The band of the Ge-O stretch of OH bonded to Ge (mixed with the motion of the slab's own bonds; the lower in wavenumber of 2 such; one mode per cell) at the reacting site after the step Ge-O-H* + Hf(NMe2)4 → Ge-O-Hf(NMe2)3* + HNMe2 (earlier: GeCl4 binds at O-H and loses Cl as HCl, then H2O replaces the grafted group's Cl with OH, releasing HCl (three times)) on α-cristobalite SiO2(101) surface with 4.9 single silanol groups per nm² (cell area 1.6 nm²) was studied in rev-vdW-DF2 (remark: not checked against measurements; the product may have lower forms; less sure, as it couples to atoms that were held), where its infrared intensity (per cell, field normal to the surface) equals 0.9 km/mol.